DFT results

| compound | theory | F–Si bond distance in the adsorbate [angstrom] | Si–Cl bond distance in the adsorbate [angstrom] |
|---|---|---|---|
| SiCl$_2$F$_2$ on the Ni/Si-terminated (111) surface of NiSi | rev-vdW-DF2 | 1.58 | 2.02 |